When Br(Te) in ordered Mg0.75Hg0.25Te (P-43m) (1 in every 16 substituted) is calculated with SCAN+rVV10, the theoretical largest eigenvalue gap in the neighborhood of the Fermi level is 1.268 eV and the theoretical electronic gap between occupied and empty levels is 0.000 eV.